compound; symmetry; case; method; remark; result
rutile tin(IV) oxide; -; -; PBE+SOC; -; lowest zone-center optical phonon frequency (negative if imaginary) 109.3 cm^-1
NaP2BiSe6; P2_1; -; DFT-PBE; -; calculated E_g^dir 1.833 eV
Ba2ZnH6; I4/mmm; -; WC; -; calculated E_gap 1.46 eV
TaW; R-3m; -; DFT-PBEsol; -; "average DOS within approximately ±0.2 eV of the Fermi level 1.118 states/eV per atom; average band velocity magnitude at E_F 4.977 10⁵ m/s"
Cd8S3Te5; P3m1; -1% uniaxial deformation along [0001]; DFT-PBEsol; doubtful: the gap is so narrow that the bands may be crossed or inverted; calculated E_gap 0.07 eV
NiAg; R-3m; +1% uniaxial deformation along [0001]; DFT-PBE; -; average band velocity magnitude at E_F 3.131 10⁵ m/s
VPtTe4; P2/m; -1% biaxial strain in the (001) plane; DFT (LDA); -; net magnetic moment μ 0.26 μ_B/atom
Ga3AlN4; Pm; Pm atomic arrangement with 33% mixed pairs; PBE+D3(BJ); -; enthalpy of formation -0.82 eV/atom